DFT results

a-SiO2 (4.1 OH/nm²), (cyclopentadienyl)trimethoxohafnium adsorbed on a full inhibitor layer of (dimethylamino)trimethylsilane (bound by SiMe3(NMe2) + H* → SiC3H9* + C2H7N; 2.8 per nm²), supercell area 1.45 nm², p_gas = 10 Pa / transition-state theory on optB88-vdW//r2SCAN+rVV10 (remark: not checked against measurements; one patch of a glass that a learned potential made; the slab has a lower form; with estimated vibrations) / log10 of the equilibrium fractional coverage by the intact molecule, ignoring reactions (250 °C): -6.0